First-principles data

| Formula | Space group | System | Functional | Remark | Result |
|---|---|---|---|---|---|
| NbW2S4Te2 | Cm | - | r²SCAN+rVV10 | - | theoretical energy gap 0.00 eV |
| MgIn2GeO6 | R3 | neutral Mg vacancy (V_Mg), supercell size: 40 atoms, reference: pure elements | HSE06 hybrid DFT | doubtful: it includes the strain energy of another functional's geometry | defect formation enthalpy ΔHf 9.72 eV |
| CrZn4 | - | slab cut parallel to the (110) plane, approximately 13 Å thick, {210} in cubic notation, with copper replacing the outermost zinc | r2SCAN meta-GGA | doubtful: the result may have an error that comes from the set-up or the analysis | largest atomic spin magnetic moment 3.713 μB |
| CeCoGe3 | - | (100) film, about 11 Å thick | DFT (PBEsol) | - | mean density of states in a window of roughly ±0.2 eV centred on EF 1.523 states/eV per atom |
| TaNi6Ga | P4/mmm | - | DFT (PBEsol) | - | mean density of states in a window of roughly ±0.4 eV centred on EF 0.434 states/eV per atom |
| K2Y2Si2SeS7 | P1 | - | HSE06 hybrid DFT | - | formation energy -1.55 eV atom⁻¹ |
| CaCo2B2N | I4/mmm | - | PBEsol+SOC | - | net magnetization 0.07 μB/atom |
| HfPdCuGa | F-43m | Zr-on-Hf substitution (Zr_Hf), sublattice concentration 1/8 | r2SCAN meta-GGA | - | energy of substitution -0.15 eV |
| TaSn2S3Se3 | P3m1 | Br-on-Se substitution (Br_Se) (site 1 of 3), Br doping level: 16.7% | HISS | - | mean density of states in a window of roughly ±0.4 eV centred on EF 0.257 states/eV per atom |
| BaAlSnH | - | slab cut parallel to the (11-20) plane, ~11 Å thick, indexed on the ordered crystal's axes, outermost H replaced by I | mTASK | - | EA 3.03 eV |
| Tl2CuNiF6 | P4/mmm | neutral Tl vacancy (V_Tl), 30-atom supercell | vdW-DF2 | not the ground state; doubtful | mean density of states in a window of roughly ±0.4 eV centred on EF 0.424 states/eV per atom; spin polarization near the Fermi level 9.20 %; total spin moment per cell 2.449 μB; largest atomic spin magnetic moment 1.639 μB |
| Ba2Nb5O9 | P4/mmm | W-on-Nb substitution (W_Nb) (5-fold site), sublattice concentration 1/10 | HSE06 hybrid DFT | doubtful | mean density of states in a window of roughly ±0.4 eV centred on EF 0.129 states/eV per atom |